HSE06 gives a C-on-Sb substitution (CSb) in stibnite Sb2S3 (substitutional on Wyckoff site 4c, surrounded by 5 sulfur atoms at a mean 2.70 Å, atoms taken from and returned to the pure elements) (remark: not checked against measurements) an E_form (EF at midgap) of 2.68 eV, a preferred defect charge q with the electron chemical potential at mid-gap of 1 e, a defect formation energy ΔHD,q (q = +1, EF = EV) of 1.76 eV, a defect formation energy ΔHD,q (q = 0, EF = EV) of 3.14 eV and a defect formation energy ΔHD,q (q = -1, EF = EV) of 4.71 eV.

rev-vdW-DF2 with HSE06 band edges gives substitutional K on the Zn site in MgO2Zn (space group Pmc21) (ordered alloy, elemental reference states for all atomic chemical potentials) (remark: not converged with the cell's size; not checked against measurements) an E_form (EF at midgap) of 2.72 eV and a preferred defect charge q with the electron chemical potential at mid-gap of -1 e.

rev-vdW-DF2 with HSE06 band edges predicts that a Br-on-P substitution (BrP) in ordered Ga0.75Al0.25P (space group P-43m, no. 215) (chemically ordered alloy, elemental reservoirs (Δμi = 0 for all species)) (remark: not checked against measurements) has an E_form (EF at midgap) of 1.63 eV and a preferred defect charge q with the electron chemical potential at mid-gap of 2 e.